Simulation summary

We ran GGA-PBE on cubic In3GaSb4 in P-43m (remark: doubtful) and found that its lowest ω_opt(Γ) (< 0 if imaginary) is 39.09 cm-1.